{"compound": "C₁₀H₁₂P₂O₄", "space_group": "P1̄", "method": "HSE06+D3(BJ)", "effective mass of electrons [mₑ]": 1.45}
{"compound": "CoPd5Si3", "space_group": "I-4m2", "method": "r2SCAN meta-GGA", "cell volume per atom [A^3/atom]": 14.7}